r2SCAN+U gives Ba2YCr3O8 (P4/mmm) a net moment of 0.24 μB per atom.